r2SCAN run on tetragonal KCaCo₄As₄ [P4/mmm, No. 123] finished: volume = 18.2 A^3/atom
r2SCAN run on rhombohedral Na₈Cd₃S₇ [R3, No. 146] finished: volume = 24.3 A^3/atom